When Ge4Se3Te (Pm, No. 6) (-1% biaxial strain in the (001) plane) is calculated with r2SCAN+rVV10, the ΔE vs. the undeformed cell is 1.587 meV atom⁻¹ and the half-trace of the in-plane stress tensor (compression negative) is -0.960 GPa.
When Ti4In2SiO (P-3m1) is calculated with MACE-MPA-0 (machine-learned potential) (remark: without LO-TO splitting), the highest Γ-point phonon frequency is 364 cm-1.